Simulation summary

Ir2BiO6 (P-31m, No. 162) | r²SCAN | bulk modulus 146 GPa
Bi2InPd8 (Immm, No. 71) | r²SCAN | net magnetic moment 0.00 μB/atom